Computed values

Crystal; Space group; Theory; Volume [Å^3/atom]
Ca2LaZn2Ga2; R-3m; MACE-MPA-0 (machine-learned potential); 26.1
Zn2Ca2SiGe; P-6m2, hexagonal; PET-OMAD-S (machine-learned potential); 20.6
InHf6N; R-3, rhombohedral; DFT-PBEsol; 19.1
Au3Cu5Sc2Ca6; I4mm, tetragonal; SevenNet-0 (machine-learned potential); 21.7
InLaOSe2; Aem2, orthorhombic; DFT-PBEsol; 22.4
Cs2GeI4; I4/mmm, tetragonal; PET-OMat-S+D3(BJ) (machine-learned potential); 46.9
Al4GaN2As3; R3m, rhombohedral; PET-OMAD-S (machine-learned potential); 17.6
In8Ir2CaSr; Pmm2, orthorhombic; DFT (LDA); 22.4
Zr8C4N; R-3m, rhombohedral; DFT-PBEsol; 15.4
PtTl2Cl4Br2; I4/mmm, tetragonal; PET-MAD-S 1.6 (machine-learned potential); 27.8
NiRh3Ag2Cu6; I4mm; DFT (r2SCAN); 13.1
RhRuZrMg; F-43m, cubic; DFT (r2SCAN); 16.1
Sc4SbP2S; Cmmm; DFT-PBEsol; 19.3
Sr2SiO4; P21/m, monoclinic; SevenNet-l3i5 (machine-learned potential); 15.4
Cu2YSi2; Fmmm, orthorhombic; vdW-DF3-opt2; 15.5
AlGaSc3N5; Imm2, orthorhombic; DFT-PBEsol; 10.3